Calculated properties

Q: What does LDA give for monoclinic In1 Sb3 Se1 Te5 (Pm)?
A: The enthalpy of formation is -0.18 eV per atom.

Q: What does HSE06 give for rhombohedral Hg6 Mg1 Se5 Te2 (R3m)?
A: The enthalpy of formation is -0.42 eV per atom.

Q: What does WC give for HfNb2WN4 (Pmm2) (remark: doubtful: it includes the strain energy of another functional's geometry)?
A: The enthalpy of formation is -1.17 eV per atom.

Task: estimate the r²SCAN result for BaZnGe (P63/mmc).
Answer: enthalpy of formation -0.59 eV per atom

Q: What does LDA give for rhombohedral Bi1 F6 Ga1 (R3̄)?
A: The enthalpy of formation is -2.68 eV per atom.

Q: What does r2SCAN+SOC give for tetragonal Cu1 Rh2 Ti1 (P4/mmm)?
A: The enthalpy of formation is -0.58 eV per atom.

Task: estimate the optPBE-vdW result for CdZnAl3InO8 (Cm).
Answer: enthalpy of formation -2.34 eV per atom

Q: What does r²SCAN give for monoclinic As1 In5 Sb4 (Cm)?
A: The enthalpy of formation is -0.26 eV per atom.